Calculated properties

bare θ-TaN(0001), ending in Ta, surface Ta atom (bonded to 3 N, and to 2 O of the adsorbate; level with the adsorbate-free surface's top heavy atom; one of 3 alike) beside reacted RuO4 (split into Ru (on Ta) and 4 × O (on Ta)), adsorbed at an areal density of 1.12/nm² / RPBE ΔSCF on r2SCAN+rVV10 geometries (remark: its lab check passed, but had no case like this; the surface is metastable, as it has a lower form; its calibration, in a metal, may not carry over; other products may be lower) / Ta 4f7/2 binding energy (referenced to the Fermi level, calibrated to one measured line): 23.19 eV
bare TiN(100), Ta atom (in Cl4Ta; bonded to 4 Cl, and to N of the surface) of the adsorbed product of the step TaCl5 → TaCl4* + Cl*, coverage 0.86 per nm² / PBEsol ΔSCF on r2SCAN+rVV10 geometries (remark: its lab check passed, but had no case like this; its calibration, in a metal, may not carry over; the product may have lower forms; less sure for a transition metal in a compound) / Ta 4f7/2 binding energy (referenced to the Fermi level, calibrated to one measured line): 23.74 eV